Calculated properties

crystal & space group & case & theory & result \\
\hline
ordered Zr$_{0.5}$Ti$_{0.5}$C & R$\bar{3}$m & neutral Ti monovacancy, vs. pure elements, 28 atoms/cell & PBE & energy of formation 8.8 eV \\
Ti3GeO8 & P2 & - & PET-MAD-S 1.6 (machine-learned potential) & ΔE$_{mix}$ vs. Pbcn GeO$_2$ and Pbcn TiO$_2$ 8.476 meV per atom \\